DFT results

- (110) Cs₂PtH₃F₃ surface (#42), slab thickness = 9.3 Å: r2SCAN meta-GGA electron affinity χ 2.77 eV